Computed values

CdHgZn3Te5 (No. 44)
functional: PBEsol
remark: doubtful
ε∞ (isotropic average): 10.40
average lattice thermal conductivity at 300 K: 2.670 W/m·K
isotopically pure lattice thermal conductivity κ_pure at 300 K, averaged over x, y and z: 2.706 W/m·K
mean long-wavelength refractive index: 3.224

K2ThSnSeS3 (No. 6)
functional: r²SCAN
ε∞ (isotropic average): 5.560
mean long-wavelength refractive index: 2.358

CsPbBiBr6 (P312)
functional: r²SCAN
ε∞ (isotropic average): 3.296
mean long-wavelength refractive index: 1.816
birefringence Δn (ne − no): -0.199

Mg2HgZn2Te5 (No. 160)
functional: PBEsol
remark: doubtful
ε∞ (isotropic average): 8.514
mean long-wavelength refractive index: 2.918